First-principles data

## beta-SiC, Al-on-C substitution (Al_{C}), charge +1, 2 unpaired electrons
r²SCAN + T-matrix results
remark: not checked against measurements; the defect's scattering is probably a little low; a charged defect's resonance can depend on the cell's size; leaves out scattering by the defect's spin or reorientation; rough, as its electronic state depends on the k-points
f_res,min from the phonon scattering phase shifts, sharp or broad resonance: 4.9 THz

## ZnInGaO4 in R3m, Ti on In's site, ordered model, charge +1
r²SCAN + T-matrix results
remark: not checked against measurements; the defect's scattering is probably a little low; a charged defect's resonance can depend on the cell's size; the real, disordered material conducts heat much less well
f_res,min from the phonon scattering phase shifts, sharp or broad resonance: 2.6 THz

## c-Si, Au in an interstitial position (Au_{i}), charge +1
PBEsol (partly with r²SCAN force constants) + T-matrix results
remark: not checked against measurements; from a small supercell, whose images affect the defect strongly; rough, as an atom is too loosely held to be harmonic
f_res,min from the phonon scattering phase shifts, sharp or broad resonance: 0.41 THz

## B1 MgO, Ge-on-Mg substitution (Ge_{Mg}), neutral
PBEsol (partly with r²SCAN force constants) + T-matrix results
remark: not checked against measurements
f_res,min from the phonon scattering phase shifts, sharp or broad resonance: 4.7 THz